| compound | theory | remark | defect segregation energy with respect to bulk WSi$_{2}$ (negative = bound) [eV] |
|---|---|---|---|
| diffusion of the pair of substitutional Sb and a vacancy on Si sites along the (112)[1-10] symmetric tilt grain boundary in C11b WSi2 | RPBE | not checked against measurements | -2.95 |